First-principles data

Within r²SCAN, Ga2ZnMn (space group P4/mmm, tetragonal) is found to have a unit cell dimension a of 3.917 Å and a c-axis length of 3.835 Å.
A (010) thin film of ZnBaP (thickness t ≈ 12 Å (ordered-cell indices), Hg substitution at the outermost Zn sites) was studied in GGA-PBEsol, where its CBM depth below vacuum equals 3.16 eV.
The (11-20) surface of PtSrBa (space group P3m1, trigonal) (6.6 Å thick) was studied in GGA-PBEsol, where its work function equals 2.59 eV.
Within r²SCAN, the neutral antimony vacancy (V_Sb) (site 2 of 3) in Al6AsSb5 (space group Pmm2, orthorhombic) (48 atoms per supercell, pure elements as reference) (remark: doubtful) is found to have an E_f of 3.90 eV.
Within LDA, a neutral S-on-Se antisite (site 2 of 5) in a sheet of Hf2TaSSe5 (27-atom cell, from the pure elements) (remark: doubtful: it includes the strain energy of another functional's geometry) is found to have an E_f of -0.50 eV.
Within HSE06, the (11-20) surface of SrAuAg2 (space group R3m) (7.0 Å film) (remark: doubtful: it includes the strain energy of another functional's geometry) is found to have a surface energy σ of 0.67 J m⁻².
The (11-20) surface of BaGeOsO6 (space group P312) (10.3 Å film) was studied in vdW-DF3-opt1, where its CBM depth below vacuum equals 5.01 eV.
The (110) surface of ordered Sn0.2Ge0.8 (space group I41/a, tetragonal) (d_slab = 9.8 Å, hydrogen termination) was studied in HSE06, where its CBM depth below vacuum equals 3.23 eV.
Within r²SCAN, the (100) surface of ordered Pt2Ge0.2Si0.8 (space group C2/m, monoclinic) (10.2 Å thick) is found to have a mean NN distance of 2.442 Å, a slab thickness between the outermost nuclei of 8.199 Å and a smallest interatomic separation of 2.394 Å.
Within LDA, the (101) surface of Nb5Te4 (space group I4/m, tetragonal) (10.3 Å thick) (remark: doubtful: it includes the strain energy of another functional's geometry) is found to have a surface energy σ of 1.40 J m⁻².
Within PBEsol+DMFT, the neutral oxygen vacancy (V_O) (site 2 of 2) in ZnPdLa2As2O2 (space group P-4m2, tetragonal) (cell size N_atoms = 32) is found to have a largest lasting magnetic moment of any d shell in the paramagnetic regime of 0.045 μ_B and a max. d-shell μ_inst of 0.754 μ_B.
Within r²SCAN, Cu2HgSnSeS3 (space group Cm) is found to have an E_form of -0.37 eV/atom.
Neutral antisite magnesium on the nickel sublattice (Mg_Ni) in NiMgCaGe2 (space group I-4m2, tetragonal) (cell size N_atoms = 25) was studied in GGA-PBEsol, where its mean density of states in a window of roughly ±0.4 eV centred on EF equals 0.331 states/eV per atom.
In the lab, V2O3 (R-3c) shows an ordered moment of 1.2 μB (for V). corundum-type V2O3 was studied in AM05, where its mean density of states in a window of roughly ±0.4 eV centred on EF equals 0.824 states/eV per atom, its spin polarization P close to the Fermi level equals 48.45 % and its maximum local spin moment equals 1.162 μ_B.
Within r²SCAN, the (110) surface of IrTaTi2 (space group P4/mmm, tetragonal) (6.5 Å thick) is found to have a mean density of states in a window of roughly ±0.2 eV centred on EF of 1.082 states/eV per atom.
Within GGA-PBEsol, the neutral arsenic vacancy (V_As) (site 2 of 3) in AlGa4N2As3 (space group R3m, rhombohedral) (30 atoms per supercell, pure elements as reference) (remark: doubtful: it relaxed to a cell whose proportions differ from the given one's by over 8%) is found to have an E_f of 1.48 eV.
Within r²SCAN, the (100) surface of ordered Ga0.2Al0.8P0.4As0.6 (space group Imm2, orthorhombic) (4.0 Å thick) is found to have a surface energy σ of 0.71 J m⁻².
Within HISS, a (100) thin film of Pt4La4Sr (thickness: approx. 10 Å, indexing: ordered cell) is found to have a mean density of states in a window of roughly ±0.2 eV centred on EF of 0.510 states/eV per atom.
The neutral rubidium vacancy (V_Rb) (site 1 of 2) in RbTe (space group P-62m, hexagonal) (cell size N_atoms = 36) was studied in HISS, where its maximum local spin moment equals 0.109 μ_B.
Within LDA, neutral antisite copper on the silver sublattice (Cu_Ag) (site 2 of 3) in CuAg6 (space group I4/mmm, tetragonal) (35-atom supercell, Cu-rich conditions) (remark: doubtful: it includes the strain energy of another functional's geometry) is found to have an E_f of 0.67 eV.
Within r²SCAN, Ti2V3C4 (space group C2/m) is found to have a volume of 10.3 Å³ per atom.
Within r²SCAN, InCu5Au6 (space group P2/m, monoclinic) is found to have a smallest interatomic separation of 2.644 Å.
Within GGA-PBEsol, Cu2MoHf5 (space group Fmmm, orthorhombic) (remark: doubtful: the cells may differ in a second way, such as a distortion that only some of them made, so their differences needn't come from the stated change) is found to have a volume of 17.9 Å³ per atom.
The neutral chlorine vacancy (V_Cl) in ScRbGeCl6 (space group P312, trigonal) (27 atoms per supercell, pure elements as reference) was studied in WC (remark: doubtful: it includes the strain energy of another functional's geometry), where its E_f equals 3.48 eV.
Within r²SCAN, substitutional boron on the carbon site (B_C) (site 2 of 2) in Ti8C3N4 (space group C2/m, monoclinic) (1-in-6 replacement) is found to have a mean density of states in a window of roughly ±0.4 eV centred on EF of 0.319 states/eV per atom.
Substitutional niobium on the tantalum site (Nb_Ta) (6-fold site) in Ta4Zr2C5Si (space group Pm, monoclinic) (1-in-8 replacement) was studied in r²SCAN+SOC, where its mean density of states in a window of roughly ±0.4 eV centred on EF equals 0.293 states/eV per atom.
Experiment gives SiO2 (P3221) a band gap of 9.0 eV (quartz, approximate). Within DD-r²SCANH, alpha-quartz SiO2 (space group P3221, trigonal) is found to have a calculated band-gap energy of 10.36 eV.
AgF2 (space group Immm, orthorhombic) was studied in LDA, where its mean density of states in a window of roughly ±0.4 eV centred on EF equals 0.696 states/eV per atom.
Within LDA, AgCuTiF8 (space group P3m1, trigonal) is found to have a mean density of states in a window of roughly ±0.4 eV centred on EF of 0.619 states/eV per atom, a spin polarization P close to the Fermi level of -13.07 % and a maximum local spin moment of 0.155 μ_B.
Within EAM (force field), Pd2Pt5Mg (space group I4/mmm, tetragonal) is found to have a min. optical phonon freq. at Γ (imag. as negative) of 70.15 1/cm.
PdGeS2Se (space group C2/m, monoclinic) was studied in GLLB-SC, where its harmonic mean of the directional hole effective masses equals 1.010 m0.
Within GGA-PBEsol, the neutral silicon vacancy (V_Si) in USiS (space group P4/nmm, tetragonal) (cell size N_atoms = 24) is found to have a mean density of states in a window of roughly ±0.4 eV centred on EF of 1.732 states/eV per atom, a spin polarization P close to the Fermi level of 51.11 %, a M_tot per cell of 13.69 μ_B and a maximum local spin moment of 1.444 μ_B.